Computed values

Fe2Pt2Cu3 (C2/m) by r²SCAN → logarithmic volume derivative of the magnetic moment 0.32, modulus of hydrostatic compression 185 GPa
PuPd (Pnma) by r²SCAN → shortest Pd–Pd bond length 2.89 angstrom, Pu–Pd nearest-neighbor distance 3.01 angstrom
GdEr4Al15 (R-3m), 155Gd Mössbauer spectrum by r²SCAN → gadolinium isomer shift δ_IS (rel. to source in SmPd₃ matrix) 0.47 mm/s, Mössbauer quadrupole coupling of gadolinium 3.38 mm/s, electric field gradient V_zz at Gd 7.69 ×10²¹ V/m², asymmetry parameter of the electric field gradient at Gd 0.01
AgCuFeF6 (C2/c) by HSE → magnitude of the largest Fe magnetic moment within atomic spheres 4.07 μ_B, magnitude of the largest Cu magnetic moment within atomic spheres 0.82 μ_B, magnitude of the largest F magnetic moment within atomic spheres 0.12 μ_B
Ba2CdS3 (Pnma) by HSE → theoretical electronic band gap 3.2 eV
orthorhombic Ba₃GaBi₃ (Cmce, #64) by HSE → theoretical electronic band gap 0.4 eV
La2Y3Ni2 (C2/m) by r²SCAN → second-order elastic constant C46 1.1 GPa
orthorhombic TaSnSb (Fddd, #70) by r²SCAN → worst-axis resistivity scaling figure of merit ρ_0 × λ 37.3 ×10⁻¹⁶ Ω m²
orthorhombic Ta₄Mo₃Rh (Pmmm, #47) by r²SCAN → volume 16 Å3/atom
AgAl2 (P3m1) by r²SCAN → Ag–Al nearest-neighbor distance 2.76 angstrom, shortest Al–Al bond length 2.81 angstrom
Tl2Ru2O7 (Fd-3m) by r²SCAN → O 2p electron count per atom (filled states) 4.8, O 2p-band center vs. VBM (occupied states) -4.30 eV
trigonal AcAgMo₂O₈ (P3̄m1, #164) by HSE → theoretical electronic band gap 4.8 eV
orthorhombic YIr₂Si₄ (Pnma, #62) by r²SCAN → unscreened plasma frequency 3.29 eV, rms electron group velocity at E_F 6.07 ×10⁵ m/s, bulk resistivity × electron mean free path 28.6 ×10⁻¹⁶ Ω m², smallest principal plasma frequency 1.78 eV, largest principal value of ω_p 4.89 eV, ρ × λ (best axis) 13.3 ×10⁻¹⁶ Ω m²
triclinic C₁₂H₁₆F₄O₄ (P1̄, #2) by r2SCAN+rVV10 → electron effective mass m_n* (density of states) 7.0 m₀, conduction band effective density of states N_c at room temperature 4.7e+20 cm^-3, gap to the next-higher conduction band 0.14 eV, valence-band hole effective mass 32 m₀, density of states effective mass of holes 16 m₀, N_V (300 K) 1.6e+21 cm^-3
cubic EuRuCdH₆ (F4̄3m, #216) by r²SCAN → electron effective mass m_n* (density of states) 0.82 m₀, conduction band effective density of states N_c at room temperature 1.9e+19 cm^-3, spacing of the two lowest conduction bands in the spin channel of the CBM 1.08 eV, ΔE from CBM to opposite-spin CBM 0.15 eV, density of states effective mass of holes 50 m₀, N_V (300 K) 8.8e+21 cm^-3
C20H36Sn2 (P-1) by r2SCAN+rVV10 → average Bader charge of Sn 1.58 e, average Bader charge of C -0.19 e, average Bader charge of H 0.02 e